First-principles data

- orthorhombic P2O (Pnma, #62): rVV10 volume per atom 16.0 A^3/atom